Calculated properties

hexagonal tantalum silicide (TaSi) (P6_3/mmc) | PET-OMat-S (machine-learned potential) | volume 21.0 Å³ per atom
tetragonal Ga3As2Sb (I-4m2), (100) facet, 6.3 Å thick | MS2 | ionization energy 4.88 eV
HfTaC2 (R-3m), neutral Ta-on-Hf antisite, 28-atom cell, from the pure elements | DFT-PBE | formation energy 0.81 eV
monoclinic SnPbGe2Se4 (Pm) | DFT (LDA) | highest zone-centre vibration of the computed cell 203.1 cm⁻¹